Computed values

Q: What does r2SCAN+rVV10 give for the (100) CdMg2TeSe2 surface (space group Cmc2_1, no. 36) (terminated by MgSe over MgSe, from the bulk band edges)?
A: The electron affinity is 3.81 eV.

Q: What does r2SCAN with HSE06 band edges give for Ga on Cd's site in CdGa4As4Se (space group R3m) (in the growth that favours it most)?
A: The formation energy with Fermi level at valence band top (charge +1) is -0.61 eV, the formation energy with Fermi level at valence band top (charge 0) is 0.49 eV and the formation energy with Fermi level at valence band top (charge -1) is 2.37 eV.

Task: estimate the r2SCAN+rVV10 result for a random substitutional alloy of In0.375Ga0.625Se (space group R3m, no. 160).
Answer: mixing energy 12.6 meV/atom, interaction parameter 0.107 eV per shared site, density 5.22 g/cm³ and volume above Vegard's law 0.2 %

Task: estimate the r2SCAN+rVV10 with HSE06 band edges result for a nitrogen atom occupying a sulfur lattice site in Ba2P2S6 (barium hexathiodiphosphate(IV)) (space group P2_1/c, no. 14) (Wyckoff position 4e (0.14, 0.21, 0.96), at the chemical potential limit most favorable to the defect).
Answer: formation energy with Fermi level at valence band top (charge +2) 2.00 eV, formation energy with Fermi level at valence band top (charge +1) 1.57 eV, formation energy with Fermi level at valence band top (charge 0) 2.41 eV and formation energy with Fermi level at valence band top (charge -1) 3.73 eV

Task: estimate the r2SCAN with HSE06 band edges result for a tin atom occupying a bismuth lattice site in Bi2Ti4O11 (bismuth tetratitanate) (space group C2/c, no. 15) (in the growth limit that most favours this defect).
Answer: formation energy with Fermi level in mid gap 1.38 eV

Task: estimate the r2SCAN with HSE06 band edges result for an iron atom occupying an indium lattice site in In3YS6 (space group P2_1/m, no. 11) (Wyckoff 2e, x = 0.98, y = 0.25, z = 0.7) (remark: further charges may be stable).
Answer: zero phonon line (electron capture at charge +3) 1.45 eV, relaxation energy (electron capture at charge +3) 0.25 eV, mean phonon energy (electron capture at charge +3) 25 meV, classical barrier to nonradiative capture (electron capture at charge +3) 1.47 eV, emission peak if radiative (electron capture at charge +3) 1.20 eV and emission width at 300 K (electron capture at charge +3) 0.28 eV

Q: What does DFT-HSE06 give for S on N's site in Zr2N2Se (space group P63/mmc)?
A: The transition level above valence band (+1/0) is 1.14 eV and the transition level below conduction band (+1/0) is 0.01 eV.

Task: estimate the r2SCAN with HSE06 band edges result for Zn on Cu's site in Cu2MgTiS4 (space group I-42m) (remark: further charges may be stable).
Answer: transition level above valence band (+1/0) 1.63 eV and transition level below conduction band (+1/0) 0.32 eV

Q: What does DFT-HSE06 give for the (101) MgCu2GeSe4 surface (space group I-42m, no. 121) (terminated by Se over Ge, from the bulk band edges)?
A: The ionization energy is 5.93 eV.

Task: estimate the DFT-r2SCAN result for dilute-limit Si incorporation in L10 IrMn (space group P4/mmm, no. 123) (remark: it replaces Mn).
Answer: heat of solution at saturation 0.20 eV and change of volume -0.1 Å³ per solute atom

Q: What does r2SCAN+U give for the (010) surface of BaFe2(P2O7)F2 (space group Pmmn) (ending in half a plane of Fe over O)?
A: The outer atoms move out from slab middle (Fe) is -0.74 Å.

Q: What does DFT-r2SCAN give for the (101) CuCs2F6 surface (space group I4/mmm, no. 139) (terminated by Cs over 3 F)?
A: The tensile surface stress averaged over directions is 0.3 N/m.

Task: estimate the DFT-r2SCAN result for the (33-1) Al2GaP3 surface (space group Cc, no. 9) (terminated by Al2GaP3 over Al2GaP3, from the bulk band edges).
Answer: ionization energy 5.82 eV

Task: estimate the DFT-r2SCAN result for MnMg2BiO6 (space group R3, no. 146).
Answer: energy of formation -2.06 eV/atom

Q: What does PBE0 give for a complex of a lanthanum atom occupying an aluminum lattice site and a vacancy on the aluminum sublattice in corundum (aluminium oxide) (remark: La_Al–v_Al(-3) may not be converged; La_Al–v_Al can rearrange into a lower defect)?
A: The transition level above valence band (-1/-3) is 2.78 eV.

Task: estimate the r2SCAN+rVV10 with HSE06 band edges result for a nitrogen atom occupying a selenium lattice site in TeSe5 (space group C2, no. 5) (4c position, (x, y, z) = (0.11, 0.61, 0.34)).
Answer: zero phonon line (electron capture at charge 0) 0.93 eV, relaxation energy (electron capture at charge 0) 0.36 eV, mean phonon energy (electron capture at charge 0) 33 meV, lower bound on the Huang Rhys factor (electron capture at charge 0) 11.0, classical barrier to nonradiative capture (electron capture at charge 0) 0.22 eV and emission peak if radiative (electron capture at charge 0) 0.57 eV

Task: estimate the DFT-r2SCAN result for the (10-10) SnAl5Ba5 surface (space group P-6m2, no. 187) (terminated by Al over Ba2Sn).
Answer: work function 2.69 eV

Q: What does DFT-r2SCAN give for the (100) Sn3Ca2O8 surface (space group C2/m, no. 12) (terminated by Ca over 4 O)?
A: The surface energy is 0.85 J/m2.

Q: What does r2SCAN+rVV10 with HSE06 band edges give for a germanium atom occupying an arsenic lattice site in leiteite zinc metaarsenite (Wyckoff 4e, x = 0.01, y = 0.73, z = 0.09)?
A: The emission width at 300 K (electron capture at charge 0) is 0.62 eV.

Task: estimate the CCSD(T) embedded in RPA+ result for diffusion of interstitial platinum in InP (indium monophosphide) (q=+1, unpaired electrons: 1) (remark: The program warned of lost_moment).
Answer: migration barrier (in all three dimensions) 0.97 eV

Q: What does DFT-r2SCAN give for the (110) enargite-type copper selenophosphate surface (terminated by CuSe over CuSe and Cu)?
A: The tensile surface stress averaged over directions is -0.4 N/m.

Q: What does r2SCAN with HSE06 band edges give for a lithium interstitial defect in orthorhombic barium carbonate (space group Pnma, no. 62) (in the growth limit that most favours this defect) (remark: further charges may be stable)?
A: The formation energy with Fermi level at valence band top (charge +1) is -2.95 eV.

Task: estimate the DD-RSH-CAM result for a hydrogen interstitial defect in Ta3NaO8 (space group Ibam, no. 72).
Answer: transition level above valence band (+1/-1) 4.97 eV and transition level below conduction band (+1/-1) 0.25 eV

Task: estimate the DFT-HSE06 result for the (010) surface of monoclinic FeNbO4 (space group P2/c) (ending in 2 O over Fe, from the bulk band edges).
Answer: electron affinity 4.32 eV

Q: What does DFT-r2SCAN give for dilute-limit Si incorporation in Nb2CS MAX phase (remark: it replaces S; with a chemical potential of -2.07 eV for the replaced atom)?
A: The heat of solution from its element is -0.55 eV.

Task: estimate the r2SCAN+rVV10 result for ordered SrI0.5Br1.5 (space group R-3m, no. 166).
Answer: layer thickness between outermost nuclei 3.87 Å, layer strain when freed -1.4 %, layer spacing in the crystal 6.23 Å and shortest contact between layers 3.95 Å

Q: What does DFT-r2SCAN give for the (10-12) AuSmGe surface (space group P6_3mc, no. 186) (terminated by Au over Ge and 2 Sm)?
A: The work function is 3.59 eV.

Task: estimate the r2SCAN with HSE06 band edges result for K on Y's site in cubic Y2O3 (space group Ia-3) (site 8a at 0 0 0) (remark: further charges may be stable).
Answer: zero phonon line (electron capture at charge -1) 4.15 eV, relaxation energy (electron capture at charge -1) 1.14 eV, mean phonon energy (electron capture at charge -1) 50 meV, lower bound on the Huang Rhys factor (electron capture at charge -1) 22.9, classical barrier to nonradiative capture (electron capture at charge -1) 1.98 eV and emission peak if radiative (electron capture at charge -1) 3.01 eV

Task: estimate the r2SCAN+rVV10 result for TaRbOCl4 (space group C2, no. 5).
Answer: energy above hull 13 meV/atom, cohesive energy 4.66 eV/atom, density 4.15 g/cm³ and formation energy with spin-orbit coupling -2.186 eV/atom

Task: estimate the DFT-HSE06 result for the (101) CoCu2Ba2O2S2 surface (space group I4/mmm, no. 139) (terminated by a half-occupied layer of Ba over O, from the bulk band edges).
Answer: electron affinity 0.22 eV

Task: estimate the DFT-r2SCAN result for Ca on Ga's site next to interstitial Li in β-Ga2O3 (space group C2/m).
Answer: binding energy (positive if they attract) (Ca_Ga(0) + Li_i(+1) → Ca_Ga–Li_i(+1)) 0.29 eV and binding energy (positive if they attract) (Ca_Ga(-1) + Li_i(+1) → Ca_Ga–Li_i(0)) 0.56 eV

Q: What does r2SCAN with HSE06 band edges give for a titanium atom occupying a tantalum lattice site in AlTaO4 (aluminum orthotantalate) (space group I4_1md, no. 109) (remark: further charges may be stable)?
A: The zero phonon line (electron capture at charge 0) is 3.38 eV, the relaxation energy (electron capture at charge 0) is 1.45 eV, the mean phonon energy (electron capture at charge 0) is 61 meV, the lower bound on the Huang Rhys factor (electron capture at charge 0) is 23.5, the classical barrier to nonradiative capture (electron capture at charge 0) is 0.65 eV and the emission peak if radiative (electron capture at charge 0) is 1.93 eV.